Computed values

1. bare Mo(110) surface, band of the antisymmetric C-H stretch of CH3 bonded to N (2 modes per cell) at the reacting site before the step NMe2* + H* → HNMe2 (earlier: HNMe2 dissociates at a bond to H), 1.1 nm² surface cell: DFT (PBEsol) (remark: not checked against measurements) infrared intensity (per cell, field normal to the surface) 1.1 km/mol